Calculated properties

According to hybrid DFT (HSE06), O_i near the a-HfO$_2$/a-In$_2$O$_3$ interface (2.5 Å into the amorphous HfO2 from interface 1, bonded to 2 Hf + 1 O at charge +2, bonded to 3 Hf at charge -2) (remark: one site in one model; a metastable level; the defect moves or rebonds away from this site; this method missed its lab check) has a Fermi level above the amorphous In$_2$O$_3$ VBM at which charge states 0 and -1 have equal formation energy of 1.79 eV, a CTL (0/-1) depth below the a-In$_2$O$_3$ CBM of 0.25 eV, a Fermi level above the amorphous HfO$_2$ VBM at which charge states 0 and -1 have equal formation energy of 2.07 eV and a CTL (0/-1) depth below the a-HfO$_2$ CBM of 3.48 eV.